Calculated properties

* gaseous Mg(OH)(OEt), name: ethoxo(hydroxo)magnesium: binary-encounter-Bethe (BEB) theory on G0W0 levels//ωB97X-D3(BJ) (remark: not checked against measurements) total EI cross section (10 eV) 0.0354 Å², total EI cross section (12 eV) 0.581 Å², total EI cross section (15 eV) 1.91 Å², total EI cross section (20 eV) 4.65 Å², total EI cross section (30 eV) 8.55 Å², total EI cross section (50 eV) 11.9 Å²